First-principles data

At the SevenNet-l3i5 (machine-learned potential) level, MnP-type nickel monosilicide (uniaxial strain ∥ [100]: +2%) shows a lowest optical phonon at the zone centre (negative if imaginary) of 130.5 cm⁻¹.
According to PBEsol, La2GaCu3O6 (C2/m) (remark: doubtful: it relaxed to a cell whose proportions differ from the given one's by over 8%) has a hole mass (harmonic mean over directions) of 2.556 m_e, a highest zone-centre vibration of the computed cell of 665.6 cm⁻¹ and an energy of mixing from LaCuO2 and GaCuO2 in the R-3m structure of 92.89 meV/atom.